DFT results

titanium vanadium tin selenide (Ti2VSnSe8) (space group P-3m1, #164)
functional: LDA
DOS near EF (about ±0.4 eV): 0.452 states/eV per atom
spin polarisation near the Fermi level: 26.38 %
largest local spin magnetic moment μ_spin: 1.062 μB

Ir-Ni-Cu-Al compound IrNi5Cu2Al8 (space group Cmmm, #65), under uniaxial strain of +1.2% in the [100] direction
functional: GGA-PBEsol
DOS near EF (about ±0.4 eV): 0.360 states/eV per atom
energy relative to the unstrained structure: 0.320 meV per atom
stress along the uniaxial loading direction (positive for tension): 0.565 GPa